Crystal, Symmetry, System, Method, Remark, Result
amorphous Ga2O3, -, "O atom (bonded to 3 Ga; 2.75 Å from the defect) at an O vacancy (charge +2; the missing O was bonded to 3 Ga; nearest metals Ga at 1.8 Å, Ga at 2.1 Å, Ga at 2.4 Å, Ga at 2.8 Å and Ga at 3.3 Å)", LAK on r2SCAN geometries, such values missed their lab check; a learned potential made the glass; the structure isn't a minimum in HSE06; includes a lasting rearrangement of the glass, quadrupole coupling C_Q of ¹⁷O 5.31 MHz
4H-SiC, P6₃mc, "complex of silicon-site magnesium and a silicon-on-carbon antisite defect (Mg_Si–Si_C), C(k) and Si(k) sites, spin moment 1 μB in the +1 charge state and 0 μB in the 0 charge state, with the +1 state in a metastable geometry", HISS, one charge is never the lowest (negative U); such values missed their lab check, vertical emission energy if radiative (electron capture at charge +1) 2.42 eV; vertical photoionization energy (electron release from charge 0) 3.37 eV; vertical emission energy if radiative (hole capture at charge 0) 0.31 eV; vertical photoionization energy (hole release from charge +1) 1.26 eV
Al(C₂H₅)₂Cl* on Al-terminated θ-CuAl₂(001), -, -, rev-vdW-DF2, this method missed its lab check on binding energies, harmonic free energy of adsorption at 10 Pa (200 °C) -0.19 eV; harmonic free energy of adsorption at 10 Pa (300 °C) 0.07 eV; harmonic free energy of adsorption at 10 Pa (400 °C) 0.33 eV
the gas-phase ligand exchange MoOF4 + BCl3 → MoOClF3 + BCl2F, -, -, CCSD(T)//ωB97X-D3(BJ), not checked against measurements, reaction enthalpy at 298 K -44.9 kJ/mol
SiBr₃N(CH₃)₂(a) → N(CH₃)₂(a) + SiBr₃(a) at the Si-terminated Mo₅Si₃(110) surface, -, -, harmonic transition-state theory on rev-vdW-DF2, "this method missed its lab check on barriers; only an estimate, as no saddle converged; further bonds break past the saddle", "log10 of the forward rate constant in s⁻¹ (200 °C) 13.0; log10 of the forward rate constant in s⁻¹ (300 °C) 13.1; log10 of the forward rate constant in s⁻¹ (400 °C) 12.9; log10 of the backward rate constant in s⁻¹ (300 °C, per site at unit coverages) 0.4; log10 of the reaction probability per collision from the gas (300 °C) -0.2"
baddeleyite-type HfO₂, -, "complex of hafnium-site scandium and the oxygen vacancy (Sc_Hf–V_O), lowest-energy structure taken separately for each charge", HSE, the supercell may bias an open shell's anisotropy; its two charges lie on unlike sites or axes; not checked against measurements, transition level above the valence band top at a hydrostatic volume change of -1.5% (0/-1) 4.548 eV; transition level above the valence band top at a hydrostatic volume change of +1.5% (0/-1) 4.515 eV; transition level above the valence band top at -2% biaxial strain in the (001) plane (0/-1) 4.662 eV; transition level above the valence band top at +2% biaxial strain in the (001) plane (0/-1) 4.434 eV; transition level above the valence band top at -1% strain under uniaxial stress along [100] (0/-1) 4.570 eV; transition level above the valence band top at +1% strain under uniaxial stress along [100] (0/-1) 4.491 eV
amorphous Al2O3 with 7.2 OH per nm², -, "band of the O-H stretch of hydrogen-bonded OH bonded to two Al (the lower in wavenumber of 2 such; one mode per cell) at the reacting site before the step O-H* + HfCl4 → O-HfCl3* + HCl, 1.1 nm² cell", r2SCAN+rVV10, "such values missed their lab check in r2SCAN+rVV10; one small patch, and a learned potential made the glass; other bonds also changed, which the equation doesn't show", harmonic wavenumber 3431 cm-1; harmonic wavenumber with D in place of H 2502 cm-1
transition state of oxygen in-diffusion at the scandium-terminated ScSi(010) surface, -, "axes c < a < b, the most weakly bound atom of an adsorbed layer of 10.3 O atoms/nm² (6 per cell), with the others left on the surface, between its most stable site up to 2.15 Å deep and that 2.15 to 4.3 Å deep", rev-vdW-DF2, the saddle leads to a state with a displaced host atom, height of O above the clean surface's top atoms -2.19 Å; distance from O to the nearest Si 1.72 Å; distance from O to the nearest Sc 2.01 Å; distance from O to the nearest other O of the layer 3.55 Å; Bader charge of O -1.54 e
SiH₂I adsorbed on Si-terminated IrSi(011) (b < a < c) precovered with 8.9 Cl nm⁻², -, A = 1.57 nm², rev-vdW-DF2, this method missed its lab check on clean surfaces; an adsorbed state may be short-lived, change in adsorption energy from the clean surface (positive if weaker) 0.38 eV
HfZrO4, Pc, "Ta on Hf's site next to interstitial H, an ordered alloy, in its lowest form at each charge", DD-r2SCAN, the supercell may bias an open shell's anisotropy; not checked against measurements, "slope of the formation energy with tensile biaxial strain in the (001) plane (charge -1, Fermi level at the valence band top) 56 meV/%; slope of the formation energy with tensile strain under uniaxial stress along [100] (charge -1, Fermi level at the valence band top) 52 meV/%"
"N(CH₃)₂ dissociation step Al(N(CH₃)₂)3* → Al(N(CH₃)₂)2* + N(CH₃)₂* on Al/Sc-terminated Al₃Sc(111), Br precoverage 7.9 nm⁻²", -, A = 2.03 nm², optB88-vdW//rev-vdW-DF2, "the same calculation in rev-vdW-DF2 missed its lab check on clean surfaces' barriers; the surface itself rearranges; the layer rearranges into a higher form than its reference, and a lower one may exist; only an estimate, as no saddle converged; it binds differently on the clean surface", "energy of the transition state less that on the clean surface, both relative to the gas 2.69 eV"
Rh, Fm3̄m, "suspended (110)-oriented film, 1.21 nm in thickness,, 9-atomic-layer slab, ordered N adsorption on the top side at a coverage of 9.8 × 10¹⁴ atoms/cm²", RPBE on rescaled r2SCAN geometries, this method missed its lab check on elements' work functions, work function (mean of the top and bottom faces) 4.70 eV